Calculations on TiCoNiZn in I-4m2 with PET-OMat-S (machine-learned potential) yield a lowest optical phonon at the zone centre (negative if imaginary) of 177.0 cm⁻¹.

Calculations on Rh8Sn in I4/mmm with GGA-PBEsol yield a lowest optical phonon at the zone centre (negative if imaginary) of 122.6 cm⁻¹.

With SevenNet-0+D3(BJ) (machine-learned potential), we obtain for In2GaAlSe6 in C2/c a lowest optical phonon at the zone centre (negative if imaginary) of 41.11 cm⁻¹.

Calculations on CdCu2In2Se5 in Cm with SevenNet-l3i5 (machine-learned potential) yield a lowest optical phonon at the zone centre (negative if imaginary) of 36.38 cm⁻¹.